Q: What does r2SCAN give for Zr$_5$NbZn$_4$ in P4/mmm, no. 123?
A: The partial DOS of Zr 4d states at E$_F$ per eV and Zr atom is 0.77, the partial DOS of Nb 4d states at E$_F$ per eV and Nb atom is 1.38 and the partial DOS of Zn 3d states at E$_F$ per eV and Zn atom is 0.012.

Q: What does r2SCAN give for SmGdV$_2$O$_8$ in I$\bar{4}$m2, no. 119?
A: The net moment μ$_{net}$ not counting the samarium 4f electrons is 7 μB per formula unit and the magnetic polarization J without the 4f moments of samarium is 0.49 T.

Task: estimate the r2SCAN result for Li3FeN2 in Ibam.
Answer: largest magnetic moment from the spin density integrated over an atomic sphere 2.97 μB

Q: What does r2SCAN give for Ti$_2$Te$_3$ in C2/m, no. 12?
A: The second-order elastic constant C$_{46}$ is -9.5 GPa.

Task: estimate the r2SCAN result for pekovite (SrSi$_2$B$_2$O$_8$).
Answer: V$_{zz}$ at the B nucleus -0.41 ×10²¹ V/m², electric field gradient asymmetry η at the boron nucleus 0.43, B NQCC (absolute value) 0.401 MHz and highest pure quadrupole resonance frequency of boron 0.207 MHz

Task: estimate the r2SCAN result for MgRh$_2$Al in Fm$\bar{3}$m, no. 225.
Answer: nearest-neighbour bond length d(Mg–Rh) 2.62 Å and nearest-neighbour bond length d(Rh–Al) 2.62 Å

Task: estimate the r²SCAN+SOC result for RbTl$_4$Br$_2$Cl$_3$ in Immm, no. 71.
Answer: magnitude of the valence-band spin splitting 0.00 meV, spin-splitting parameter α of the valence band 0.00 eV Å, spin splitting of the conduction band 0.00 meV and conduction-band spin-splitting constant α 0.00 eV Å

Task: estimate the r²SCAN+U result for TlCuZrF$_7$ in Cmcm, no. 63.
Answer: Zr 4d orbital occupancy per atom 1.5, occupied Zr 4d band center relative to the valence band maximum -3.86 eV, F 2p orbital occupancy per atom 5.6 and occupied F 2p band center relative to the valence band maximum -2.85 eV